Computed values

compound  space group  method  result
MgO  Ibam  r2SCAN  a-axis electron effective mass 0.38 m_0; m_e*[010] 0.41 m_0; conduction-band effective mass along c 0.46 m_0
V2GaCl6  C2/m  r2SCAN+U+rVV10  m_e*[010] 1.7 m_0; a-axis electron effective mass 39 m_0
Ta2BaNa2O7  I4/mmm  r2SCAN  ab-plane effective electron mass 0.32 m_0
VSrBaS4  P21/m  r2SCAN+rVV10  m_e*[010] 1.9 m_0; electron effective mass at 15° from the a axis 3.2 m_0; electron effective mass m_e* at 15° from the (001) normal 5.2 m_0
CdMgCs2Br6  R-3m  r2SCAN+rVV10  ab-plane effective electron mass 0.33 m_0; conduction-band effective mass along c 1.1 m_0
SrPbMnCl6  P-31c  r2SCAN+U+rVV10  ab-plane effective electron mass 1.2 m_0; conduction-band effective mass along c 0.94 m_0
GaAgI4  I-4  r2SCAN+rVV10  ab-plane effective electron mass 0.94 m_0; conduction-band effective mass along c 2.9 m_0
Ca3La3B5O15  P63mc  r2SCAN  conduction-band effective mass along c 46 m_0
Ga2SrAs2  P63/mmc  r2SCAN  ab-plane effective electron mass 0.085 m_0; conduction-band effective mass along c 0.036 m_0
C12H16N2O4Se  C2  r2SCAN+rVV10  m_e*[010] 1.5 m_0; electron effective mass m_e* at 2° from c 1.9 m_0; effective electron mass at 2° to the a* axis 10 m_0
Ge7Si25  P1  r2SCAN  effective mass m_n* for electrons 14° away from [1−10] 0.25 m_0; electron effective mass at 13° from the a axis 0.26 m_0; electron effective mass perpendicular to the ab plane 0.35 m_0
C11H19ClN2Pd  P-1  r2SCAN+rVV10  effective mass m_n* for electrons 7° away from [1−10] 2.2 m_0; effective mass m_n* for electrons 3° away from [110] 4.7 m_0
MnBa2Se3  Cmcm  r2SCAN+rVV10  a-axis electron effective mass 0.41 m_0; m_e*[010] 0.70 m_0; conduction-band effective mass along c 0.74 m_0
NpCrCl6  C2/m  r2SCAN+U+rVV10  effective electron mass m*_e (∥ [10−1]) 0.16 m_0; effective electron mass m*_e (∥ [101]) 1.8 m_0; m_e*[010] 32 m_0
Tl3CsBr4  Cmmm  r2SCAN+rVV10  conduction-band effective mass along c 0.30 m_0; a-axis electron effective mass 0.31 m_0; m_e*[010] 1.3 m_0
Eu2Te4O11  C2/c  r2SCAN  m_e*[010] 40 m_0
RbAgFeBr5  C2/c  r2SCAN+U+rVV10  m_e*[010] 11 m_0; effective mass m_n* for electrons 10° away from [101] 13 m_0; effective mass m_n* for electrons 8° away from [10−1] 31 m_0
RbK2PdF5  P4/mbm  r2SCAN  conduction-band effective mass along c 12 m_0
C16H16Se2  P21/c  r2SCAN+rVV10  effective electron mass at 2° to the a* axis 1.3 m_0; m_e*[010] 8.3 m_0; electron effective mass m_e* at 2° from c 9.5 m_0
PaRb2Po3  C2/m  r2SCAN+rVV10  electron effective mass at 6° from the a axis 15 m_0; m_e*[010] 23 m_0; electron effective mass m_e* at 6° from the (001) normal 38 m_0
HgLi2SiO4  I-42m  r2SCAN  ab-plane effective electron mass 0.34 m_0; conduction-band effective mass along c 0.47 m_0
Cr3NaO8  C2/m  r2SCAN+U  m_e*[010] 2.7 m_0; electron effective mass m_e* at 30° from c 4.4 m_0; effective electron mass at 30° to the a* axis 14 m_0
AcLi2RbSb2  P-3m1  r2SCAN+rVV10  ab-plane effective electron mass 0.47 m_0; conduction-band effective mass along c 16 m_0
C13H11FO4  P-1  r2SCAN+rVV10  effective mass m_n* for electrons 7° away from [1−10] 4.0 m_0; effective mass m_n* for electrons 9° away from [110] 20 m_0